Computed values

When an In atom (neighbours O at 2.08, 2.10, 2.14, 2.20, 2.46 and 2.61 Å; nearest metal Ga at 3.03 Å; 4.34 Å from the defect) at an O vacancy (charge +1; the missing O was bonded to 2 In and 1 Zn; nearest metals Zn at 1.9 Å, In at 2.3 Å, In at 2.5 Å, Ga at 3.1 Å and Ga at 3.8 Å) in amorphous InGaZnO4 with a low mass density of 5.24 g cm⁻³ is calculated with LAK on r2SCAN geometries (remark: not checked against measurements; a learned potential made the glass; the isotropic part lacks core polarization; this form is never the stable one in HSE06), the isotropic ¹¹⁵In hyperfine coupling is 131 MHz, the principal ¹¹⁵In hyperfine value (smallest in size) is 126 MHz, the principal ¹¹⁵In hyperfine value (middle in size) is 127 MHz and the principal ¹¹⁵In hyperfine value (largest in size) is 139 MHz.